Formula; Symmetry; Theory; c33 [GPa]; c44 [GPa]; Poisson's ratio νH in the Hill approximation; Longitudinal acoustic velocity (polycrystalline average) [km/s]; vt (polycrystal) [km/s]; Elastic Debye temperature θD [K]
ordered Hf0.25Zr0.75N; P4/mmm, tetragonal; DFT (r2SCAN); 561.3; 129.6; 0.250; 7.381; 4.261; 616.1